Calculated properties

[DFT-PBEsol] ScYInGa (space group P4mm): ρ(300 K) = 35.9 μΩ·cm
[hybrid DFT (HSE06)] Mn3W3Si2 (space group R32) (remark: doubtful: a missing or small moment may come from starting with too little spin, or none): formation energy per atom = 0.58 eV atom⁻¹
[DFT (r2SCAN)] ZrTiPt (space group P4/nmm): lattice parameter a = 3.233 Å, c-axis length = 10.31 Å, ρ_calc = 10.29 g/cc, average nearest-neighbour interatomic distance = 2.780 Å
[DFT-PBEsol] InGeSbI6 (space group P312) (remark: doubtful): average ε∞ = 8.091, direction-averaged n(0) = 2.844
[HSE12s+SOC] GeSi6C (space group R3m), at 10 GPa: volume = 16.6 Å³ per atom
[DFT-PBEsol] Na2Li2SrP2 (space group R-3m): B0 = 37 GPa
[GW (G0W0@r2SCAN)] BeHgMg2Se4 (space group R3m): computed minimum direct band gap = 1.863 eV
[DFT-PBEsol] NbRuMo (space group P3m1) (remark: without LO-TO splitting): maximum zone-center phonon frequency (no LO-TO splitting) = 216 cm-1